First-principles data

Q: What does PBE+D3(BJ) give for an atomically thin sheet of indium monotelluride (R3m, no. 160) (2 layers) (remark: doubtful)?
A: The mean electron effective mass is 0.12 m_e.